DFT results

HISS+SOC run on trigonal Al3Ga2InN6 [P3m1] finished: calculated direct gap Eg,dir = 3.493 eV
DFT-HSE06 run on Zr2N2Se [P63/mmc], +1% biaxial strain in the (0001) plane finished: calculated direct gap Eg,dir = 2.406 eV, ΔE vs. the undeformed cell = 3.107 meV/atom, half-trace of the in-plane stress tensor (compression negative) = 3.233 GPa
HSEsol+SOC run on LiAgO2 [C2/c] finished: calculated direct gap Eg,dir = 2.969 eV, mh* (harmonic average over directions) = 1.700 m_0
DFT (LDA) run on BeCdZn2S4 [I-42m] finished: calculated direct gap Eg,dir = 2.347 eV
DFT (LDA) run on monoclinic SO3 [P21/c], under biaxial strain of +3% in the (010) plane finished: calculated direct gap Eg,dir = 5.586 eV
r²SCANh run on tetragonal Ga2Ba3O6 [I4/mmm] finished: calculated direct gap Eg,dir = 2.762 eV
MS0 run on Li3AgBr2 [I4/mmm] finished: calculated direct gap Eg,dir = 0.228 eV
DFT-PBEsol run on arsenopyrite-type IrN2, +0.75% axial strain in the [100] direction finished: calculated direct gap Eg,dir = 0.991 eV